r2SCAN+rVV10 predicts that the reaction Al(SCH3)* + CH3SH(g) → Al(SCH3)2* + H* (on O) at a top Al atom (originally bonded to 3 O) on bare α-Al2O3(0001) (1.37 nm² cell) (remark: not checked against measurements) has a reaction energy of the ligand's uptake of -2.15 eV. r2SCAN+rVV10 predicts that the reaction Hf(Me2amd)* + H(Me2amd)(g) → Hf(Me2amd)2* + H* (on O) (Me2amd = N,N'-dimethylacetamidinate) at a top Hf atom (originally bonded to 5 O) on amorphous HfO₂ at zero adsorbate coverage (1.19 nm² surface cell) (remark: not checked against measurements; a state may be metastable; one patch of a glass that a learned potential made) has a reaction energy of the ligand's uptake of -0.48 eV.